Simulation summary

| Compound | System | Theory | Remark | Result |
|---|---|---|---|---|
| N_Si–H complex near the Si(001)/HfO2 interface | 2.1 Å into the Si from interface 1, the upper (001) face of Si against HfO2 | HSE06 hybrid DFT | one site in one model; includes a wider rearrangement of the stack; not checked against measurements | binding energy (positive if bound) relative to a free H atom (charge 0 before and after) 3.12 eV; binding energy (positive if bound) relative to a free H atom (Fermi level at mid-gap of Si) 3.12 eV; binding energy (positive if bound) relative to a free H atom (Fermi level at the CBM of Si) 2.70 eV |
| a-C:H with a hydrogen content of 36 at.% (simulation cell C96H54) | reaction C-C + HBr → C-Br + H-C of one molecule with one C-C bond, at one 1.55 Å bond picked for a low product, with the attacked C bonded to 1 H and 2 C, and the leaving C to 1 H and 3 C at angles of 103°, 114° and 117° to the bond, before the molecule comes | r2SCAN+rVV10 | the glass is a bond-switching model | Bader charge of the attacked C -0.13 e; Bader charge of the leaving C 0.04 e |